First-principles data

compound  space group  case  method  remark  result  experiment
Ti2MnFeCu2Al2  P-4m2  -  PBEsol  -  density 6.352 g/cm³; mean distance to the nearest neighbour 2.540 Å; lattice constant a 4.146 Å; lattice constant c 5.894 Å; mean distance from the Cu site to its 8 nearest neighbours 2.543 Å  -
Cu2ZnY2S5  Cm, monoclinic  -  PBEsol  -  density 4.263 g/cm³; mean distance to the nearest neighbour 2.345 Å; lattice constant a 18.90 Å; lattice constant b 3.997 Å; lattice constant c 5.580 Å; β of the conventional cell 101.3 °  -
C8H8BrNTe2  P21, monoclinic  -  rVV10  -  density 2.897 g/cm³; mean distance to the nearest neighbour 1.287 Å; lattice constant a 3.841 Å; lattice constant b 9.928 Å; lattice constant c 13.76 Å; β of the conventional cell 97.97 °  -
Ir4Al5  P-1, triclinic  -  r2SCAN  -  density 11.60 g/cm³; mean distance to the nearest neighbour 2.507 Å; lattice constant a 4.013 Å; lattice constant b 5.707 Å; lattice constant c 6.411 Å; mean distance from the Ir site to its 12 nearest neighbours 2.804 Å  -
ZrW2AlC4  C2/m, monoclinic  -  r2SCAN  -  density 10.31 g/cm³; mean distance to the nearest neighbour 2.164 Å; lattice constant a 10.61 Å; lattice constant b 3.087 Å; lattice constant c 5.319 Å; β of the conventional cell 99.28 °  -
BaPbMnO4  I4mm, tetragonal  -  r2SCAN  -  density 7.777 g/cm³; mean distance to the nearest neighbour 2.114 Å; lattice constant a 3.856 Å; lattice constant c 13.31 Å; mean distance from the Pb site to its 9 nearest neighbours 2.693 Å  -
Sc4Pd4Cu4Ga2AlIn  I-42m, tetragonal  -  r2SCAN  -  density 7.504 g/cm³; mean distance to the nearest neighbour 2.682 Å; lattice constant a 6.298 Å; lattice constant c 12.73 Å; mean distance from the Sc site to its first shell of neighbours 2.857 Å  -
ZnAg2Mn2O6  R-3, rhombohedral  -  HSE06  -  density 6.297 g/cm³; mean distance to the nearest neighbour 2.033 Å; lattice constant a 5.046 Å; lattice constant c 17.47 Å; mean distance from the Zn site to its 6 nearest neighbours 2.089 Å  -
HfZrSn2Se2Te6  Pm, monoclinic  -  rev-vdW-DF2  -  density 6.518 g/cm³; mean distance to the nearest neighbour 2.805 Å; lattice constant a 7.231 Å; lattice constant b 3.896 Å; lattice constant c 12.94 Å; β of the conventional cell 90.69 °  -
Mn2MoN  R-3m, rhombohedral  -  PBEsol  not the ground state  density 8.501 g/cm³; mean distance to the nearest neighbour 2.122 Å; lattice constant a 2.737 Å; lattice constant c 19.86 Å; shortest distance from Mo to another atom 2.720 Å  -
LiH3NCl  P21, monoclinic  -  HSE06+D3  -  density 1.420 g/cm³; mean distance to the nearest neighbour 1.406 Å; lattice constant a 3.811 Å; lattice constant b 5.508 Å; lattice constant c 6.789 Å; β of the conventional cell 102.9 °  -
Mo2WPd3AlGe2  Pm, monoclinic  -  r2SCAN  -  density 10.61 g/cm³; mean distance to the nearest neighbour 2.487 Å; lattice constant a 6.385 Å; lattice constant b 3.841 Å; lattice constant c 6.389 Å; β of the conventional cell 120.0 °  -
C4H9P7  P21/m, monoclinic  -  rVV10  -  density 1.531 g/cm³; mean distance to the nearest neighbour 1.461 Å; lattice constant a 7.483 Å; lattice constant b 7.217 Å; lattice constant c 11.00 Å; β of the conventional cell 90.32 °  -
CaTiN2  I-42d, tetragonal  -  PBEsol  -  density 3.435 g/cm³; mean distance to the nearest neighbour 2.034 Å; lattice constant a 5.359 Å; lattice constant c 7.809 Å; mean distance from the Ca site to its 4 nearest neighbours 2.387 Å  -
MoCo6Ti5  Cmmm, orthorhombic  -  r2SCAN  -  density 7.139 g/cm³; mean distance to the nearest neighbour 2.571 Å; lattice constant a 4.229 Å; lattice constant b 12.67 Å; lattice constant c 5.980 Å; mean distance from the Mo site to its 14 nearest neighbours 2.764 Å  -
La2CoPtC  P4/mmm, tetragonal  -  r2SCAN  -  density 8.929 g/cm³; mean distance to the nearest neighbour 2.421 Å; lattice constant a 5.302 Å; lattice constant c 3.597 Å; mean distance from the Pt site to its 22 nearest neighbours 3.686 Å  -
Ag2Sn3  P63/mmc, hexagonal  -  PBEsol  -  density 7.969 g/cm³; mean distance to the nearest neighbour 2.822 Å; lattice constant a 4.525 Å; lattice constant c 13.44 Å; mean distance from the Sn site to its first shell of neighbours 2.981 Å  -
Ni  I4/mmm  -  PBEsol  -  density 9.264 g/cm³; mean distance to the nearest neighbour 2.402 Å; lattice constant a 2.898 Å; lattice constant c 2.505 Å; mean distance from the Ni site to its 14 nearest neighbours 2.558 Å  Ni (Fm-3m): density = 8.902 g/cm³ (at STP)
Ba2Y2O5  P21/c, monoclinic  -  r2SCAN  doubtful: the cell's symmetry or starting geometry may have kept it from a lower structure  density 3.982 g/cm³  -
Ga6As3Sb2Bi  C2/m, monoclinic  -  r2SCAN  -  density 6.985 g/cm³; mean distance to the nearest neighbour 2.703 Å; lattice constant a 17.57 Å; lattice constant b 3.856 Å; lattice constant c 8.062 Å; β of the conventional cell 107.5 °  -
Rb3ReH6  Fm-3m  -  r2SCAN  -  density 4.260 g/cm³; mean distance to the nearest neighbour 2.143 Å; lattice constant a 8.877 Å; mean distance from the Rb site to its first shell of neighbours 3.068 Å  -
Mg3ZnHg2S4Se2  P1, triclinic  -  PBEsol  -  density 4.774 g/cm³; mean distance to the nearest neighbour 2.431 Å; lattice constant a 6.645 Å; lattice constant b 7.055 Å; lattice constant c 7.066 Å; mean distance from the Hg site to its 4 nearest neighbours 2.609 Å  -
Li3AgAl4O8  R-3m  -  HSE06  -  density 3.758 g/cm³; mean distance to the nearest neighbour 1.854 Å; lattice constant a 5.735 Å; lattice constant c 16.96 Å; mean distance from the Li site to its 2 nearest neighbours 1.823 Å  -
TaFe2B  Cmcm  -  r2SCAN  -  density 11.34 g/cm³; mean distance to the nearest neighbour 2.203 Å; lattice constant a 3.119 Å; lattice constant b 8.687 Å; lattice constant c 6.561 Å; mean distance from the Fe site to its first shell of neighbours 2.153 Å  -
CrAg2  I4/mmm, tetragonal  -  PBEsol  -  density 9.107 g/cm³; mean distance to the nearest neighbour 2.772 Å; lattice constant a 3.366 Å; lattice constant c 8.616 Å; mean distance from the Ag site to its 10 nearest neighbours 2.800 Å  -
MoPd  R-3m, rhombohedral  -  r2SCAN  -  density 11.09 g/cm³; mean distance to the nearest neighbour 2.751 Å; lattice constant a 2.751 Å; lattice constant c 13.87 Å; shortest distance from Pd to another atom 2.751 Å  -
MgHg2Zn2Se5  R3m, rhombohedral  -  r2SCAN  -  density 6.056 g/cm³; mean distance to the nearest neighbour 2.537 Å; lattice constant a 4.177 Å; lattice constant c 51.77 Å; mean distance from the Mg site to its 4 nearest neighbours 2.561 Å  -
CsMnF6  R-3m  -  r2SCAN  -  density 3.690 g/cm³; mean distance to the nearest neighbour 1.931 Å; mean distance from the Mn site to its 6 nearest neighbours 1.770 Å  -
Rb2KCu3As2  R-3m, rhombohedral  -  HSE06  -  density 4.189 g/cm³; mean distance to the nearest neighbour 2.812 Å; lattice constant a 6.036 Å; lattice constant c 20.75 Å; mean distance from the As site to its 3 nearest neighbours 2.350 Å  -
Au2PdIn  I4/mmm, tetragonal  -  r2SCAN  -  density 14.57 g/cm³; mean distance to the nearest neighbour 2.819 Å; lattice constant a 3.987 Å; lattice constant c 8.822 Å; mean distance from the Pd site to its 12 nearest neighbours 2.922 Å  -
CrPtF6  P-1, triclinic  AFM, alternating (001) planes  PBEsol  -  density 6.075 g/cm³; mean distance to the nearest neighbour 1.900 Å  -
Zn2SnGeP4  C2, monoclinic  C2-ordered  HSE06  -  density 4.330 g/cm³; mean distance to the nearest neighbour 2.371 Å; lattice constant a 7.871 Å; lattice constant b 11.03 Å; lattice constant c 12.46 Å; β of the conventional cell 108.4 °  -